First-principles data

* L11 CoPt, zinc replacing cobalt, 25% Zn-doped: DFT (PBEsol) D(E) averaged from about 0.4 eV below to about 0.4 eV above E$_{F}$ 1.131 states/eV per atom, DOS spin polarization near E$_{F}$ -56.10 %, total magnetization of the cell 5.737 Bohr magnetons, maximum spin magnetic moment on a single atom 1.741 Bohr magnetons
* orthorhombic TiTaSi$_{4}$ (F222, No. 22): DFT (PBEsol) D(E) averaged from about 0.4 eV below to about 0.4 eV above E$_{F}$ 0.274 states/eV per atom
* orthorhombic ZrGeSi (110) surface (F222, No. 22), 4.4 Å thick film: DFT (PBE) D(E) averaged from about 0.4 eV below to about 0.4 eV above E$_{F}$ 0.627 states/eV per atom
* orthorhombic Cu$_{5}$PdP$_{2}$As$_{2}$ (Fmm2, No. 42): DFT (LDA) D(E) averaged from about 0.4 eV below to about 0.4 eV above E$_{F}$ 0.520 states/eV per atom
* monoclinic BaThTe$_{4}$ (C2/m, No. 12), iodine replacing tellurium (next to 1 Te), site fraction 1/24: DFT (PBEsol) D(E) averaged from about 0.4 eV below to about 0.4 eV above E$_{F}$ 0.143 states/eV per atom
* cubic nickel disilicide (NiSi$_{2}$) (Fm$\bar{3}$m, No. 225), gold replacing nickel, site fraction 1/8: DFT (PBE) D(E) averaged from about 0.4 eV below to about 0.4 eV above E$_{F}$ 0.323 states/eV per atom
* B2 IrAl (Pm$\bar{3}$m, No. 221), neutral iridium vacancy, 32-atom supercell: DFT (PBEsol) (remark: doubtful) D(E) averaged from about 0.4 eV below to about 0.4 eV above E$_{F}$ 0.204 states/eV per atom
* face-centered cubic copper, magnesium on a lattice site, site fraction 1/27: DFT (PBE) (remark: doubtful) D(E) averaged from about 0.4 eV below to about 0.4 eV above E$_{F}$ 0.282 states/eV per atom
* cubic ordered Hf$_{0.5}$Zr$_{0.5}$Mo$_{2}$ (F$\bar{4}$3m, No. 216): DFT (r2SCAN) D(E) averaged from about 0.4 eV below to about 0.4 eV above E$_{F}$ 0.546 states/eV per atom
* cubic TaSi$_{3}$Ge$_{4}$ (P$\bar{4}$3m, No. 215), aluminum replacing silicon, 8.33% Al-doped: DFT (PBE) (remark: doubtful) D(E) averaged from about 0.4 eV below to about 0.4 eV above E$_{F}$ 0.313 states/eV per atom
* skutterudite LaRu$_{4}$P$_{12}$: DFT (r2SCAN) D(E) averaged from about 0.4 eV below to about 0.4 eV above E$_{F}$ 0.216 states/eV per atom
* trigonal CuZnS$_{2}$ (P3m1, No. 156), antimony replacing copper, doped at 1 in 9, biaxially strained by +2% in the (0001) plane: DFT (PBE) D(E) averaged from about 0.4 eV below to about 0.4 eV above E$_{F}$ 0.375 states/eV per atom